Computed values

With HSE06-D3(BJ)//r2SCAN+rVV10 with a ωB97M-V cluster correction, we obtain for the etch step (*O)2SiF2 + CH3F(g) → (*O)SiF3 + *OCH3 (CH3F breaking the Si-O back bond) on fluorine-terminated (0001) surface of α-quartz SiO2 (9.7 F atoms per nm²) (1.44 nm² cell) (remark: not checked against measurements) an energy of adsorption before reaction (negative = favourable) of -0.20 eV and a product energy relative to the separated reactants of 0.48 eV.
With RPBE//r2SCAN+rVV10, we obtain for the etch step F2(g) → F (on a further Si) + F (on the site's own Si and its neighbour Si), with the surface's Si-Si parted (the first reaction of F2 near the Si-O back bond of (*O)(*Si)(*SiF)SiF; O inserted in one of its back bonds) on Si(100)-(2×1) slab fully F-capped at the dimers, one F per dimer atom (1.18 nm² cell) (remark: not checked against measurements) an adsorption energy of the reactant in the initial state, negative when bound of 0.14 eV and a reaction energy relative to the separated reactants of -5.76 eV.